First-principles data

## 4H-silicon carbide, Pd$_\text{Si}$ center, 4H polytype, charge 0, spin 1, on the hexagonal site of Si, about Cs symmetry, nucleus: C with 3 Si at 1.84 to 1.85 Å and 1 Pd at 2.10 Å, 2.1 Å from the atom with the most spin
r2SCAN on HSE06 geometries results
remark: the ground state is unsure; in a test radical the isotropic part was over 25% off the all-electron value
A$_{iso}$(¹³C): 36.6 MHz
b(¹³C) (where A∥ = a + 2b): 14.2 MHz

## C (space group Fd-3m), Mn on C's site, charge 0, spin 1/2, about D2d symmetry, nucleus: C with 3 C at 1.51 Å and 1 Mn at 1.76 Å, 1.76 Å from the atom with the most spin, mean of 4 alike
DD-PBE0 on HSE06 geometries results
A$_{iso}$(¹³C): -21.4 MHz
b(¹³C) (where A∥ = a + 2b): -1.12 MHz
net spin within the atom's Voronoi cell: -0.025 electrons